rhombohedral InGaZnO$_{4}$ (R3m) with Ce substituting for 25% of the In (3.1×10²¹ dopants per cm³), crystal with Ga and Zn in separate layers, periodic array of neutral dopants, at the undoped r2SCAN lattice, no spin-orbit coupling; r²SCAN (remark: not checked against measurements; dopant states pin the Fermi level, so the carrier count is an estimate); mean energy of the lowest majority-spin Ce f level in the conduction band (above the valence band edge) 2.87 eV; bottom of the lowest majority-spin Ce f level in the conduction band (above the valence band edge) 2.82 eV; top of the lowest majority-spin Ce f level in the conduction band (above the valence band edge) 2.88 eV; filling of the lowest majority-spin Ce f level in the conduction band 79 %; share on Ce of the lowest majority-spin Ce f level in the conduction band 98 %